First-principles data

* Si(111), with one OH on each top Si atom, recoil ejection of Si(OH) from the surface, kick along the outward normal to the group Si(OH) as a whole, which has 3 Si-Si bonds to the surface and whose Si lies 2.15 Å below the highest atom, 1.15 nm² cell at 0 K: r2SCAN+rVV10 on r2SCAN geometries (remark: the same calculation in r2SCAN missed its lab check on differences between elements' cohesive energies) frozen-geometry removal energy E_rem of neutral Si(OH) 6.33 eV